First-principles data

formula & space group & functional & mean atomic volume [Å^3/atom] \\
\hline
ZnLa$_{2}$SiO$_{6}$ & No. 148 & DFT (r2SCAN) & 11.2 \\